- gas-phase reaction TaCl4(OMe) → TaCl4 + OMe: ωB97M-V//PBE0-D3(BJ) (remark: not checked against measurements; unsure, as CCSD(T) disagrees) bond dissociation enthalpy at 298 K 373.4 kJ/mol, Gibbs energy of reaction at 298 K and 1 bar 323 kJ/mol, Gibbs energy of reaction at 500 K and 1 bar 287 kJ/mol, Gibbs energy of reaction at 700 K and 1 bar 252 kJ/mol
- gas-phase reaction Co(C2H4)(CO)2(NO) → Co(C2H4)(CO)(NO) + CO: r²SCAN-D4//PBE0-D3(BJ) (remark: this method missed its lab check; the functionals disagree widely; the program warned about an electronic state) bond dissociation enthalpy at 298 K 145.4 kJ/mol